First-principles data

Formula, Symmetry, Case, Functional, Remark, Result
rhombohedral holmium oxyfluoride, -, -, r2SCAN meta-GGA, -, net magnetization 1.33 Bohr magnetons per atom
C2I6Se, #11, external pressure of 3 GPa, PET-OMat-S+D3(BJ) (machine-learned potential), -, cell volume per atom 30.8 Å³/atom
CuCoRu2W4, #38, +1% strain applied along the [001] axis, r2SCAN meta-GGA, -, maximum first-shell bond length around ruthenium 2.756 Å; average lateral strain -0.304 %
AuBaGe3, #107, -, DFT (PBEsol), -, cell volume per atom 22.1 Å³/atom
ordered Ge1.5Si0.5C, #8, -, r2SCAN meta-GGA, -, formation enthalpy 0.44 eV per atom
ZnLiNaSe2, #156, -, DFT (PBEsol), -, hole effective mass (harmonic mean over directions) 0.446 m0; G_VRH 20.51 GPa; E_VRH 51.76 GPa; single-crystal elastic constant C11 75.72 GPa; single-crystal elastic constant C12 29.13 GPa
Hf5Se4, #87, -, r2SCAN meta-GGA, -, formation enthalpy -1.07 eV per atom
Cd3Pb2S3Se2, #160, -, r2SCAN meta-GGA, -, cell volume per atom 30.5 Å³/atom
Zn4CdSe4Te, #160, -, r2SCAN meta-GGA, doubtful: the gap is so narrow that the bands may be inverted, hole effective mass (harmonic mean over directions) 0.269 m0
Co3Si2, #123, at the lattice parameters of Co3Al2, DFT (PBEsol), -, density of electronic states g(E) within roughly 0.2 eV on either side of the Fermi level 0.949 states/eV per atom; spin polarization P close to the Fermi level -60.13 %; maximum spin magnetic moment on a single atom 1.772 μ_B
Rh3VCa2, #166, -, DFT (PBEsol), -, density of electronic states g(E) within roughly 0.4 eV on either side of the Fermi level 0.752 states/eV per atom
Al3RhCu2, #123, -, PET-OMAD-S (machine-learned potential), -, single-crystal elastic constant C44 93.28 GPa; Poisson's ratio (Voigt–Reuss–Hill average) 0.373
C12H14N4O6Zn, #2, -, r2SCAN+D4, -, effective mass of electrons 1.77 m0
GaAu2PdSc4, #166, -, optB88-vdW, doubtful: it includes the strain energy of another functional's geometry, formation enthalpy -0.84 eV per atom
SrCu4P3, P4/mmm, -, PET-OMat-S (machine-learned potential), without LO-TO splitting, maximum zone-center phonon frequency (no LO-TO splitting) 317 cm-1
LaPdAuSn2, P4/nmm, "+1.5% uniaxial strain along [110], other dimensions held", DFT (PBEsol), -, density of electronic states g(E) within roughly 0.2 eV on either side of the Fermi level 0.411 states/eV per atom; E(ε) − E(0) 1.774 meV per atom; uniaxial stress σ (positive in tension) 1.823 GPa